La2PdSn (space group P4/mmm) | vdW-DF-C09 | DOS within ~0.4 eV of EF: 0.874 states/eV per atom
cubic Fe1 W3 (space group Fm-3m) | AM05 (remark: not the ground state; without LO-TO splitting) | ω_max(Γ): 208 cm^-1
hexagonal N2 Te1 Zr2 (space group P6_3/mmc), P = 5 GPa | DFT-r2SCAN | ΔV/V: -3.240 %
orthorhombic Al1 V1 (space group Cmcm) | DFT-PBEsol | DOS within ~0.2 eV of EF: 0.673 states/eV per atom | average band velocity magnitude at EF: 3.033 10⁵ m/s | relative total energy (Cmmm phase taken as zero): 98.44 meV per atom
tetragonal In2 O6 Sr3 (space group I4/mmm) | DFT-r2SCAN | electron effective mass: 0.33 m₀
Pd4AuSn (space group C2/m), -1.5% uniaxial strain along [001] | SevenNet-0 (machine-learned potential) (remark: without LO-TO splitting) | ω_max(Γ): 156 cm^-1
rhombohedral Au2 In1 Sn1 (space group R3m) | PET-OMAD-S (machine-learned potential) | cell volume per atom: 22.5 Å³/atom
MAX-phase Mo2GaC, under uniaxial strain of -1% in the [1-100] direction | PET-OMat-S (machine-learned potential) (remark: without LO-TO splitting) | ω_max(Γ): 593 cm^-1